Calculated properties

RbGaBrCl₂ [P1]; PET-OMat-S (machine-learned potential); G_VRH: 2.15 GPa; Hill-averaged Young's modulus: 5.70 GPa; maximum zone-centre phonon frequency ω_max of the modelled cell: 340.5 cm-1; formation energy referenced to the C2/m phases of RbGaCl₃ and RbGaBr₃: -0.405 meV atom⁻¹; Poisson's ratio νH in the Hill approximation: 0.324; polycrystalline P-wave velocity: 1.739 km s⁻¹
ordered ZnSe₀.₂Te₀.₈ [R-3m]; DFT (PBEsol); G_VRH: 24.44 GPa; Hill-averaged Young's modulus: 65.39 GPa; C11: 98.91 GPa; C12: 51.16 GPa; C13: 51.74 GPa; C33: 98.05 GPa
AlIn₂AuO₆ [P-1]; DFT (PBEsol); G_VRH: 72.83 GPa; Hill-averaged Young's modulus: 191.6 GPa; Poisson's ratio νH in the Hill approximation: 0.315; polycrystalline P-wave velocity: 5.771 km s⁻¹; transverse acoustic velocity vT in polycrystalline form: 2.998 km s⁻¹
K₄H₄TeSSe₂ [Cm]; PET-OMat-S+D3(BJ) (machine-learned potential); G_VRH: 5.80 GPa; Hill-averaged Young's modulus: 15.30 GPa; Poisson's ratio νH in the Hill approximation: 0.318; polycrystalline P-wave velocity: 2.880 km s⁻¹; transverse acoustic velocity vT in polycrystalline form: 1.488 km s⁻¹; Debye temperature from elastic constants: 169.1 K
Cu₆S₂Se [I4/mmm]; PBEsol+U; G_VRH: 25.62 GPa; Hill-averaged Young's modulus: 70.93 GPa; C11: 142.9 GPa; C12: 69.83 GPa; C13: 91.38 GPa; C33: 126.7 GPa
ZnVO3 [Cmcm]; hybrid DFT (HSE06); G_VRH: 32.01 GPa; Hill-averaged Young's modulus: 88.86 GPa; highest spin magnetic moment among all atomic sites: 0.788 Bohr magnetons; Poisson's ratio νH in the Hill approximation: 0.388; polycrystalline P-wave velocity: 6.687 km s⁻¹; transverse acoustic velocity vT in polycrystalline form: 2.860 km s⁻¹
KVTe₃ [C222₁]; DFT (r2SCAN); G_VRH: 7.99 GPa; Hill-averaged Young's modulus: 21.21 GPa; Poisson's ratio νH in the Hill approximation: 0.327; polycrystalline P-wave velocity: 2.502 km s⁻¹; transverse acoustic velocity vT in polycrystalline form: 1.269 km s⁻¹; Debye temperature from elastic constants: 133.9 K
K2RbIrH6 [Fm-3m]; PET-OMAD-S+D3(BJ) (machine-learned potential); G_VRH: 18.07 GPa; Hill-averaged Young's modulus: 45.70 GPa; C11: 78.74 GPa; C12: 9.11 GPa; C44: 11.28 GPa; maximum zone-centre phonon frequency ω_max of the modelled cell: 2189 cm-1
BaGa₃Cd [I4mm]; PET-OMAD-S (machine-learned potential); G_VRH: 18.76 GPa; Hill-averaged Young's modulus: 49.43 GPa; C11: 67.76 GPa; C12: 20.58 GPa; C13: 43.18 GPa; C33: 66.04 GPa
In2BNP2 [Cm]; MACE-MPA-0 (machine-learned potential); G_VRH: 22.13 GPa; Hill-averaged Young's modulus: 60.05 GPa; Poisson's ratio νH in the Hill approximation: 0.357; polycrystalline P-wave velocity: 4.433 km s⁻¹; transverse acoustic velocity vT in polycrystalline form: 2.092 km s⁻¹; Debye temperature from elastic constants: 270.9 K
RuRh₇ [Fm-3m]; PET-OMAD-S (machine-learned potential); G_VRH: 182.5 GPa; Hill-averaged Young's modulus: 450.3 GPa; C11: 484.2 GPa; C12: 180.2 GPa; C44: 206.3 GPa; Poisson's ratio νH in the Hill approximation: 0.233
Sr₂AsCl [R-3m]; SevenNet-l3i5 (machine-learned potential); G_VRH: 13.36 GPa; Hill-averaged Young's modulus: 35.09 GPa; C11: 48.11 GPa; C12: 22.63 GPa; C13: 22.51 GPa; C33: 50.31 GPa
Sn3Si6C [Cm]; PET-MAD-S 1.6 (machine-learned potential); G_VRH: 46.98 GPa; Hill-averaged Young's modulus: 117.7 GPa; maximum zone-centre phonon frequency ω_max of the modelled cell: 576.7 cm-1; Poisson's ratio νH in the Hill approximation: 0.253; Vickers hardness (empirical model): 7.093 GPa; polycrystalline P-wave velocity: 5.904 km s⁻¹
Ba₂AlGeP [P2₁/m]; DFT (PBEsol); G_VRH: 16.78 GPa; Hill-averaged Young's modulus: 43.57 GPa; Poisson's ratio νH in the Hill approximation: 0.298; polycrystalline P-wave velocity: 3.571 km s⁻¹; transverse acoustic velocity vT in polycrystalline form: 1.915 km s⁻¹; Debye temperature from elastic constants: 206.3 K
Zr₃In₂Zn [P4/mmm]; PET-OMat-S (machine-learned potential); G_VRH: 34.87 GPa; Hill-averaged Young's modulus: 92.95 GPa; C11: 126.1 GPa; C12: 70.14 GPa; C13: 83.42 GPa; C33: 107.9 GPa
Ti5Rh3 [P4/mmm]; PET-OMat-S (machine-learned potential); G_VRH: 52.21 GPa; Hill-averaged Young's modulus: 141.1 GPa; C11: 201.4 GPa; C12: 158.6 GPa; C13: 120.9 GPa; C33: 221.1 GPa
VTe₄ [P4/mcc]; DFT (PBEsol); G_VRH: 16.13 GPa; Hill-averaged Young's modulus: 42.43 GPa; C11: 86.80 GPa; C12: 16.84 GPa; C13: 22.07 GPa; C33: 54.23 GPa
MgAgCu₂ [I-4m2]; PET-OMAD-S (machine-learned potential); G_VRH: 25.22 GPa; Hill-averaged Young's modulus: 69.79 GPa; C11: 109.0 GPa; C12: 104.9 GPa; C13: 84.64 GPa; C33: 133.0 GPa
Na₃TiF₇ [R3m]; PET-MAD-S 1.6+D3(BJ) (machine-learned potential); G_VRH: 14.76 GPa; Hill-averaged Young's modulus: 40.19 GPa; C11: 58.85 GPa; C12: 39.98 GPa; C13: 35.21 GPa; C33: 108.6 GPa
AgCuFe₂O₄ [P-6m2]; DFT (r2SCAN) (remark: doubtful: it relaxed to a cell whose proportions differ from the given one's by over 8%); G_VRH: 42.94 GPa; Hill-averaged Young's modulus: 117.9 GPa; C11: 219.0 GPa; C12: 82.97 GPa; C13: 107.3 GPa; C33: 440.2 GPa
RbCdSbCl₆ [P312]; PET-OMat-S+D3(BJ) (machine-learned potential); G_VRH: 4.63 GPa; Hill-averaged Young's modulus: 12.60 GPa; C11: 30.12 GPa; C12: 20.98 GPa; C13: 11.76 GPa; C33: 12.06 GPa
BaNiZnBr₆ [P312]; hybrid DFT (HSE06); G_VRH: 11.00 GPa; Hill-averaged Young's modulus: 29.40 GPa; C11: 51.91 GPa; C12: 25.53 GPa; C13: 21.10 GPa; C33: 36.41 GPa
Ti₂SnN [P6₃/mmc]; MACE-MPA-0 (machine-learned potential); G_VRH: 87.24 GPa; Hill-averaged Young's modulus: 214.8 GPa; C11: 242.2 GPa; C12: 70.45 GPa; C13: 78.12 GPa; C33: 264.1 GPa
chalcopyrite CuGaSe₂; DFT (PBEsol); G_VRH: 30.73 GPa; Hill-averaged Young's modulus: 80.51 GPa; C11: 96.37 GPa; C12: 57.90 GPa; C13: 57.84 GPa; C33: 95.65 GPa